Simulation summary

With r²SCAN, we obtain for the nitrogen–sulfur complex (N_C–S_C) in 4H-silicon carbide (4H stacking, defect charge +1, C site with 4×Si at 1.88 to 1.90 Å plus C site with 4×Si at 1.89 Å) a Bader charge on a single Si atom at 3.6 Å from the defect centre of 2.71 e, a C Bader charge averaged over 2 atoms located 4.0 Å from the center of the defect of -2.73 e, a Bader charge on a single C atom at 4.1 Å from the defect centre of -2.73 e, a Bader charge on a single Si atom at 4.4 Å from the defect centre of 2.74 e and a Bader charge on a single C atom at 4.5 Å from the defect centre of -2.69 e.
With r²SCAN, we obtain for a tantalum-for-silicon substitution in beta-silicon nitride [P63/m, No. 176] (q = -1) (remark: the ground state's spin is unsure) a Si Bader charge averaged over 2 atoms located 3.1 Å from the center of the defect of 3.09 e, a Bader charge on a single N atom at 3.2 Å from the defect centre of -2.35 e, a Si Bader charge averaged over 3 atoms located 3.3 Å from the center of the defect of 3.08 e, a Bader charge on a single N atom at 3.4 Å from the defect centre of -2.32 e and a N Bader charge averaged over 2 atoms located 4.3 Å from the center of the defect of -2.30 e.
Calculations on a Si atom (in C6H16NSi; bonded to 2 H and N, and to 4 Cu of the surface) of reacted SiH3(NiPr2) (split into C6H16NSi (on Cu) and H (on Cu)) on clean (100) surface of copper (surface concentration Γ = 0.99 nm⁻²) with r²SCAN on r²SCAN+rVV10 geometries (remark: other products may be lower) yield a Bader atomic charge q(Si) in the electronic ground state of 1.84 e, a final-state partial charge on Si from Bader analysis, including the charge of the core hole of 1.03 e and an adsorbate Bader electron gain in the core-hole state (overstates charge transfer) of 1.03.
With r²SCAN, we obtain for the germanium–lithium complex (Ge_Si–Li_i) in quartz (silica) [P3221, No. 154] (q = -1) a Bader charge on a single Si atom at 3.5 Å from the defect centre of 3.22 e, a Bader charge on a single O atom at 3.6 Å from the defect centre of -1.64 e, an O Bader charge averaged over 2 atoms located 3.7 Å from the center of the defect of -1.63 e, a Bader charge on a single O atom at 4.1 Å from the defect centre of -1.64 e, a Bader charge on a single Si atom at 4.3 Å from the defect centre of 3.25 e and a Bader charge on a single O atom at 4.3 Å from the defect centre of -1.65 e.
Calculations on a Si atom (in H2ISi; bonded to 2 H and I, and to F of the surface) of reacted SiH2I2 (split into FH2ISi (with F from the slab, with no bond to the surface) and I (on Si)) on Si(100)-(2×1):F with F–Si–Si–F dimers (surface concentration Γ = 0.85 nm⁻²) with r²SCAN on r²SCAN+rVV10 geometries (remark: other products may be lower) yield a Bader atomic charge q(Si) in the electronic ground state of 2.68 e, a final-state partial charge on Si from Bader analysis, including the charge of the core hole of 1.84 e and an adsorbate Bader electron gain in the core-hole state (overstates charge transfer) of 0.24.
Calculations on a Si atom (in Cl3Si; bonded to 3 Cl, and to O of the surface) of reacted SiCl4 (split into Cl3Si (on La and O) and Cl (on La)) on bare h-La2O3(0001) (surface concentration Γ = 0.83 nm⁻²) with r²SCAN on r²SCAN+rVV10 geometries (remark: other products may be lower; a little less sure, as it converged slowly) yield a final-state partial charge on Si from Bader analysis, including the charge of the core hole of 2.62 e and an adsorbate Bader electron gain in the core-hole state (overstates charge transfer) of 0.30.
With r²SCAN on r²SCAN+rVV10 geometries, we obtain for a Si atom (in H2ISi; bonded to 2 H and I, and to F of the surface) of reacted SiH2I2 (split into FH2ISi (with F from the slab, with no bond to the surface) and I (on Ti)) on anatase TiO2(101) fluorinated to 5.2 terminal and 5.2 bridging F per nm² (surface concentration Γ = 0.86 nm⁻²) (remark: other products may be lower) a Bader atomic charge q(Si) in the electronic ground state of 2.70 e, a final-state partial charge on Si from Bader analysis, including the charge of the core hole of 1.76 e and an adsorbate Bader electron gain in the core-hole state (overstates charge transfer) of 0.23.
Calculations on a Si atom (in H2ISi; bonded to 2 H and I, and to F of the surface) of reacted SiH2I2 (split into FH2ISi (with F from the slab, with no bond to the surface) and I (on Zn)) on fluorinated wurtzite ZnO(10-10), with 11.9 F per nm² (coverage 0.75 per nm²) with r²SCAN on r²SCAN+rVV10 geometries (remark: the surface is metastable, as it has a lower form; other products may be lower) yield a Bader atomic charge q(Si) in the electronic ground state of 2.69 e, a final-state partial charge on Si from Bader analysis, including the charge of the core hole of 1.77 e and an adsorbate Bader electron gain in the core-hole state (overstates charge transfer) of 0.23.
With r²SCAN on r²SCAN+rVV10 geometries, we obtain for a Si atom (bonded to C and 3 Cl) of intact adsorbed SiMeCl3 on Ir(111), with a quarter layer of O in fcc hollows (2×2) (coverage 0.98 per nm²) (remark: at best metastable, as a reacted form is lower) a Bader atomic charge q(Si) in the electronic ground state of 2.83 e, a final-state partial charge on Si from Bader analysis, including the charge of the core hole of 1.98 e and an adsorbate Bader electron gain in the core-hole state (overstates charge transfer) of 0.51.